{"compound": "TaMo5", "space_group": "Cmmm", "system": "-1% biaxial strain in the (001) plane", "method": "r2SCAN", "longest distance from Mo to its first shell of neighbours [Å]": 2.768, "strain normal to the (001) plane [%]": 0.864}
{"compound": "Cs3RbBr4", "space_group": "Cmmm", "method": "SCAN", "calculated smallest direct gap [eV]": 4.788}
{"compound": "In2SnS", "space_group": "I-42d", "system": "+2.25% uniaxial strain along [110], other dimensions held", "method": "PBEsol", "energy relative to the unstrained cell [meV/atom]": 3.221, "uniaxial stress, positive in tension [GPa]": 1.478}
{"compound": "ZrRh2Ga", "space_group": "Immm", "method": "HSE06", "density of states within about 0.4 eV of the Fermi level [states/eV per atom]": 0.232}
{"compound": "AuGaS2", "space_group": "I-42d", "method": "r²SCAN0+SOC", "calculated band gap [eV]": 1.82}
{"compound": "RbCsTl2BrCl3", "space_group": "Pm", "method": "PBEsol", "remark": "without LO-TO splitting", "top optical phonon [cm-1]": 140}
{"compound": "YZn2Al2", "space_group": "I4/mmm", "method": "SevenNet-0 (machine-learned potential)", "shear modulus (Hill average) [GPa]": 19.85, "Young's modulus (Hill average) [GPa]": 55.08, "elastic constant C11 [GPa]": 96.84, "elastic constant C12 [GPa]": 70.62, "elastic constant C13 [GPa]": 70.12, "elastic constant C33 [GPa]": 123.0}
{"compound": "CdHg4S3Te2", "space_group": "R3m", "system": "on the lattice of MgHg4S3Te2", "method": "PBEsol", "remark": "without LO-TO splitting", "top optical phonon [cm-1]": 273}
{"compound": "ilmenite-type ZnSiO3", "space_group": "R-3", "system": "at 10 GPa", "method": "HISS", "calculated band gap [eV]": 7.71}
{"compound": "InSn3C3N", "space_group": "Pm", "method": "SevenNet-0 (machine-learned potential)", "volume [Å³/atom]": 16.3}
{"compound": "Ti4RhAu7", "space_group": "C2/m", "method": "PBEsol+SOC", "net moment [μB/atom]": 0.31}
{"compound": "ZrWN", "space_group": "P31m", "system": "on the lattice of TiWN", "method": "MN15-L", "density of states within about 0.2 eV of the Fermi level [states/eV per atom]": 0.272}